1. wurtzite aluminum nitride (No. 186), substitutional Ti on the Al site neighboring substitutional Hf on the Al site, charge 0, spin 1, about C1 symmetry, nucleus: Al with 4 N at 1.87 to 1.90 Å, 5.32 Å from the atom with the most spin: HSE06 hybrid DFT quadrupole coupling eQVzz/h of ²⁷Al -2.98 MHz, field-gradient asymmetry η 0.40, net spin on the atom (in its Voronoi cell) 0.005 electrons, net s spin on the atom (in its PAW sphere) 0.002 electrons, net p spin on the atom (in its PAW sphere) 0.002 electrons, net d spin on the atom (in its PAW sphere) 0.001 electrons
2. amorphous phase of In-Ga-Zn-O with 10:1:1 cation stoichiometry, In atom (bonded to 6 O; to 5 O without the defect; 3.57 Å from the defect) at an O vacancy (charge 0; the missing O was bonded to 3 In; nearest metals In at 2.1 Å, In at 2.2 Å, In at 2.8 Å, In at 3.6 Å and In at 3.6 Å): r2SCAN meta-GGA (remark: such values missed their lab check, which had only other elements; a learned potential made the glass; it may ionize in a larger cell; includes a lasting rearrangement of the glass) quadrupole coupling C_Q of ¹¹⁵In 220 MHz, field-gradient asymmetry η 0.54
3. rearranged amorphous Si$_3$N$_4$ with NH$_2$ and NH groups, one impact of a neutral 25 eV He atom, incident along the normal, aimed at a point 0.1 Å from the highest Si atom, on a line that passes 0.60 Å from H 0.7 Å above the top and 0.66 Å from N at the top, slab at 0 K, depths below the host's highest atom, negative above it: r2SCAN molecular dynamics (remark: one trajectory, not a mean; a learned potential made the glass) kinetic energy of the slab (at 95.1 fs) 3.81 eV, kinetic energy of the slab (at 256.8 fs) 4.15 eV
4. interstitial hydrogen just below the rhodium (100) surface, the most weakly bound atom of an adsorbed layer of 15.5 H atoms/nm² (9 per cell), with the others left on the surface, most stable site up to 2.15 Å deep: RPBE on rescaled rev-vdW-DF2 geometries (remark: the same calculation in rev-vdW-DF2 missed its lab check on pure metals) energy relative to H on the surface 0.58 eV
5. BN (F-43m), C on N's site next to a vacancy of B, charge -1, spin 1/2, about Cs symmetry, nucleus: B with 4 N at 1.52 to 1.59 Å, 1.52 Å from the atom with the most spin, mean of 2 alike, the higher in isotropic coupling's size of 2 such: PBEsol on HSE06 geometries isotropic ¹¹B hyperfine coupling a -8.94 MHz, axial ¹¹B hyperfine coupling b (A∥ = a + 2b) 1.62 MHz, quadrupole coupling eQVzz/h of ¹¹B -0.59 MHz, net spin on the atom (in its Voronoi cell) -0.001 electrons
6. ruthenium aluminide (No. 221), interstitial N paired with Ti substituting for Al, CsCl type structure, 108-site supercell, 1.88 Å apart, sharing 4 host neighbours, N beside 1 Al and 4 Ru: r2SCAN meta-GGA shortest N-Al distance 1.81 Å
7. clean (0001) surface of ruthenium, Cl atom (bonded to Ta, and to 2 Ru of the surface; one of 2 alike) of intact adsorbed TaCl5, coverage 0.99 per nm²: r2SCAN ΔSCF on r2SCAN+rVV10 geometries (remark: not checked against measurements) core-level Cl 2p3/2 binding-energy shift (relative to Cl bonded to Ta in gaseous TaCl5, a mean over 5 such atoms, after adding the adsorbate-free surface's work function) -1.98 eV, initial-state part of the Cl 2p3/2 shift (relative to Cl bonded to Ta in gaseous TaCl5, a mean over 5 such atoms, after adding the adsorbate-free surface's work function) 0.69 eV, final-state (screening) part of the Cl 2p3/2 shift (relative to Cl bonded to Ta in gaseous TaCl5, a mean over 5 such atoms, after adding the adsorbate-free surface's work function) -2.67 eV
8. product complex of the gas-phase silylation NbCp(CO)4 + SiH4 → Nb(SiH3)(CO)4 + CpH, singlet: ωB97M-V//ωB97X-D3(BJ) (remark: not checked against measurements) enthalpy at 298 K relative to the separated reactants 104.7 kJ/mol
9. bilayer of α-In2Se3-type In2Te3 (fourfold side up) on α-In2Se3-type In2Te3 (fourfold side down) in AbBcA AcBbA stacking, sites lettered from the bottom, anions in capitals: DFT-LDA (remark: not checked against measurements; a layer's own planes slip at some shifts, so it may keep its form only by symmetry) energy relative to AbBcA BaCcB stacking 151.03 meV per unit cell, interlayer spacing between the facing atomic planes 3.990 Å
10. Ge(111) with a full layer of H, one on each top Ge atom, etch step (*Ge)3GeI + I2(g) → (*Ge)2GeI2 + *GeI (I2 breaking the Ge-Ge back bond), 1.25 nm² cell: r2SCAN+rVV10 (remark: other bonds change too) zero-point correction to the activation barrier (from the adsorbed state) -0.01 eV, zero-point correction to the transition-state energy (relative to the separated reactants) 0.00 eV
11. reaction Ti(N(CH3)2)3Cp(g) + 5/2 SiH2Cl2(g) → TiSi2(s) + CpH(g) + 3 CH3NCH2(g) + 1/2 SiCl2(g) + 3/2 H2(g) + 4 HCl(g): optB88-vdW//rev-vdW-DF2 (remark: this method missed its lab check, putting depositions too far uphill) electronic reaction energy 8.37 eV, reaction free energy with each gas at 1 bar (200 °C) 3.43 eV, reaction free energy with each gas at 1 bar (300 °C) 2.52 eV, reaction free energy with each gas at 1 bar (400 °C) 1.62 eV
12. AlH$_2$Cl* → AlHCl* + H* on Al/Cu-terminated η2-CuAl(001) (axes b < c < a): r2SCAN+rVV10//rev-vdW-DF2 (remark: this method puts whole depositions too far uphill) reaction energy (each species adsorbed separately) 0.34 eV
13. initially clean monoclinic HfO$_2$($\bar{1}$11) with 5.3 S per nm² substituted for O, recoil ejection of HfS3 from the surface, kick along the outward normal to the group HfS3 as a whole with ligands that it shared with its neighbours, which has 3 Hf-O and 5 S-Hf bonds to the surface and whose Hf lies 1.44 Å below the highest atom, 1.31 nm² cell at 0 K, one trajectory after a recoil of 17.5 eV, the departing fragment being the kicked atoms with any ligands that hung on them, less any that have broken away: r2SCAN molecular dynamics kinetic energy of the departing fragment along the normal (at 176.72 fs) 1.72 eV, kinetic energy of the departing fragment along the normal (at 194.71 fs) 1.79 eV, kinetic energy of the departing fragment along the normal (at 223.99 fs) 1.54 eV, kinetic energy of the departing fragment along the normal (at 271.9 fs) 1.36 eV
14. [Mg(C$_4$H$_4$O$_6$)(H$_2$O)$_5$] = [Mg(C$_4$H$_3$O$_6$)(H$_2$O)$_4$]⁻ + H$_2$O + H⁺ in water, ligand, in any protonation state: L-tartrate: LC-ωPBE-D3(BJ)/SMD//B3LYP-D4 with no outer waters and a literature proton hydration energy (remark: the same calculation in ωB97M-V/SMD missed its lab check; the method's mean absolute error on like measurements is 4.1 log units) pKa at 25 °C 16.0
15. a regular Si-Si bond with added O near the interface of SiO2 on Si(001), 0.2 Å into the amorphous SiO2 from interface 2: TASK (remark: one site in one model; shallow levels aren't counted) stable charge across the gap of Si 0.00 e
16. GaN(10$\bar{1}$0) with each topmost Ga capped by one NH$_2$ and each topmost N by one H, etch step *Ga + *NH + HF(g) + NH3(g) → *Ga-F + *NH-H + NH3(g) (HF splitting its H-F bond over Ga and NH, with NH3 as the proton's relay), 0.99 nm² cell: RPBE//r2SCAN+rVV10 (remark: not checked against measurements; other bonds change too) reaction energy (from the separated reactants to the separated products) 0.50 eV, reaction energy (from the separated reactants to the adsorbed products, before desorption) 0.14 eV, desorption energy of the gaseous product 0.37 eV